{"formula": "HfPd8Al2", "sg": "Immm", "xc": "HISS", "calculated band gap [eV]": 0.0}